First-principles data

r2SCAN+D3(BJ) run on SnAs (space group R3m), sheet, 3 layers (remark: doubtful) finished: electron affinity = 4.45 eV
HSE12s run on H2KN (space group P2_12_12), (010)-oriented surface, slab thickness = 10.5 Å finished: electron affinity = 0.82 eV
HISS run on Pb3Sn2SeTe4 (space group I4/mmm), (110) surface, 9.5 Å film finished: electron affinity = 3.72 eV
DFT-LDA run on CdS2Sn (space group P6_3mc), (11-20)-oriented surface, slab thickness = 6.0 Å finished: electron affinity = 3.61 eV
HISS+SOC run on In2Ga2Se3Te, neutral Se vacancy (site 3 of 3) in a sheet, 32-atom cell (remark: doubtful) finished: electron affinity = 4.30 eV
HSEsol run on CaI2 (space group R-3m), sheet, 1 layer finished: electron affinity = 2.48 eV
r2SCAN+D3(BJ)-ATM run on O7P2Sr2 (space group C2/m), (110)-oriented surface, slab thickness = 11.4 Å finished: electron affinity = 0.80 eV
HSE06 hybrid DFT run on imiterite (Ag2HgS2), (010)-oriented surface, slab thickness = 15.7 Å finished: electron affinity = 4.44 eV
r2SCAN meta-GGA run on Ge2Si2Sn (space group C2/m), (100)-oriented surface, 10.1 Å film with H-terminated surfaces finished: electron affinity = 3.71 eV
r2SCAN meta-GGA run on AlBiO3 (space group Pcca), (001)-oriented surface, slab thickness = 4.9 Å finished: electron affinity = 2.42 eV
DFT (PBEsol) run on Br6CsMnSc (space group P312), (11-20)-oriented surface, slab thickness = 6.8 Å finished: electron affinity = 3.88 eV
r2SCAN meta-GGA run on scheelite-type YVO4 (space group I41/a), (101) surface, 4.6 Å film finished: electron affinity = 3.36 eV
GAM run on AsIn5Sb4 (space group I-4), (100)-oriented surface, slab thickness = 10.2 Å (remark: doubtful: the cells may differ in a second way, such as a distortion that only some of them made, so their differences needn't come from the stated change) finished: electron affinity = 3.82 eV
DFT (PBEsol) run on BiSbSe5Sn2 (space group Cm), (010)-oriented surface, slab thickness = 11.7 Å finished: electron affinity = 3.95 eV
HSE06 hybrid DFT run on As4Ga3In2P (space group Imm2), (100)-oriented surface, slab thickness = 8.2 Å finished: electron affinity = 3.74 eV
r2SCAN meta-GGA run on WMoO6 (space group Pm), sheet, 2 layers (remark: doubtful) finished: electron affinity = 6.95 eV
DFT (PBEsol) run on HgS (space group P4_2/mnm), (100)-oriented surface, slab thickness = 14.3 Å finished: electron affinity = 5.27 eV
DFT (PBEsol) run on Tl2ReCl2Br4 (space group C2/m), (001) surface, 17.7 Å film (remark: not the ground state) finished: electron affinity = 4.97 eV
HSE03 run on Hf3S4Se4Ti (space group Cm), isolated sheet, 1-layer finished: electron affinity = 5.21 eV
HSE06 hybrid DFT run on Ba3Bi4Sc2 (space group C2/m), (010)-oriented surface, slab thickness = 9.9 Å finished: electron affinity = 2.94 eV
HSE06 hybrid DFT run on AgCoH6K2 (space group P-3m1), (11-20)-oriented surface, slab thickness = 11.2 Å finished: electron affinity = 1.61 eV
HSE06 hybrid DFT run on In2S2Se (space group C2/c), (001)-oriented surface, slab thickness = 11.9 Å finished: electron affinity = 5.02 eV
r2SCAN+D3(BJ) run on Ga5InS4Se2 (space group Cm), isolated sheet, 2 layers thick (remark: doubtful) finished: electron affinity = 4.17 eV
r2SCAN meta-GGA run on Ca2SrTe3 (space group Immm), (010)-oriented surface, slab thickness = 9.6 Å finished: electron affinity = 2.55 eV
SOGGA run on CGe2Si5 (space group Cm), (010)-oriented surface, slab thickness = 9.2 Å finished: electron affinity = 4.59 eV
r2SCAN meta-GGA run on SeSr3Te2 (space group Immm), (001)-oriented surface, slab thickness = 6.9 Å finished: electron affinity = 2.62 eV
r2SCAN+SOC run on Pt2SSe3 (space group P2_1/m), isolated sheet, 2 layers thick finished: electron affinity = 4.64 eV
GAM run on CdH3I3S (space group P1), isolated sheet, 2 layers thick (remark: doubtful) finished: electron affinity = 3.05 eV
HISS run on ZnMoF6, sheet finished: electron affinity = 5.29 eV
r2SCAN meta-GGA run on AuBa2N (space group R-3m), (11-20)-oriented surface, slab thickness = 6.0 Å finished: electron affinity = 2.21 eV
HISS run on In2S3 (space group Imm2), (110)-oriented surface, slab thickness = 11.2 Å finished: electron affinity = 4.40 eV
HISS+SOC run on La2MgO6Zr (space group P2_1/c), (010)-oriented surface, slab thickness = 8.6 Å finished: electron affinity = 1.72 eV